crystal, space group, system, functional, calculated E_g [eV], expt.
Al₄C₂SSe, I-4, -, HSE06, 2.3, -
AuRb₃Ge₄, Pmmn, at the lattice parameters of Cs₃AuGe₄, PBEsol, 0.8, -
PdRbCsSe₂, C2/m, "43% unlike-species pairs, C2/m ordering", r2SCANh, 1.8, -
Ta₃Hf₂Cr₃C₈, P2/m, -, HSE06, 0.0, -
Ag7Zr6F31, R-3, +1% uniaxial strain along [11-20], evGW0@r2SCAN, 6.3, -
SiO₂ (silicon(IV) oxide), P6₃22, "ε_[0001] = -2.4%, uniaxial", RS-DDH, 9.9, unstrained SiO2 (phase not stated): band gap 9.0 eV (300 K)
C22H14N2, P21/c, at 3 GPa, HSE06+D3(BJ), 2.7, -
GaCo₆Fe₅, Cmmm, "+0.75% shear, axes [001] and [010]", HSE06, 0.0, -
SrScPt2Ga2, P-3m1, -, HSEsol, 0.0, -
C₇H₉NO₂S, P1, -, HSE06+D3, 5.2, -
Hg₂Pb₂SSe₃, Cm, -, B3PW91, 0.9, -
Ga2NAs, R3m, +0.8% biaxial strain in the (0001) plane, r2SCAN, 0.0, -
Sn2H2Cl4, P21/c, -, HSE06, 4.4, -
YLiCs₂I₆, Fm-3m, "ε_[110] = +1%, uniaxial", HSE06, 4.1, -
TlPbGeO3F, P-6m2, at 15 GPa, SCAN0, 3.3, -
Pt2CoPdNi4Si4, Amm2, +1% biaxial strain in the (001) plane, SOGGA11, 0.0, -
SnSr₂I₆, R-3m, external pressure of 3 GPa, r2SCAN+D3(BJ), 2.2, -
RbKSe₂O₈F₂, P1, "biaxial ε_∥ = -3%, (010) plane", r2SCAN, 3.5, -
Ni₃Pd₃Fe₂, Pmmm, "-3% (001) biaxial strain, out-of-plane dimension fixed", HSE06, 0.0, -
Bi₂HgAgSr₂, P3m1, "+1.5% (0001) biaxial strain, out-of-plane dimension fixed", r2SCAN, 0.0, -
InMg₂N, R-3m, -, PBEsol, 0.0, -
CoRhMnSi, F-43m, "-3% (001) biaxial strain, out-of-plane dimension fixed", r2SCAN, 0.0, -
Sn₂Zn₂P₃Sb, C2, -, r2SCAN0, 1.8, -
GdO₂, Fm-3m, -, HISS, 0.0, -
SrGa2O4, Pnma, on the lattice of CaGa2O4, HSE06, 5.2, unstrained SrGa2O4 (phase not stated): optical gap 4.7 eV (optical absorption)
Cu₂ZnGeS₄ (CZGeS), Ama2, -, M08-HX, 4.7, "Cu2ZnGeS4 (orthorhombic, Pmn21): band gap 2.0 eV"
CuAg₇, P4/mmm, "+2% (110) biaxial strain, out-of-plane dimension fixed", PBEsol, 0.0, -
Ag₃TeSe₄, C2/m, -, mBEEF, 0.0, -
ZnPd₆Ta, P4/mmm, external pressure of 12 GPa, HSE12s, 0.0, -
Al₅FeHf, P4/mmm, -, BEEF-vdW, 0.0, -
orthorhombic-I hafnium(IV) oxide, Pbca, "ε_[100] = +2%, uniaxial", r2SCAN, 4.8, unstrained HfO2 (phase not stated): band gap 5.8 eV (approximate value)
Ti4TaAl5, P4/mmm, -, HSE06, 0.0, -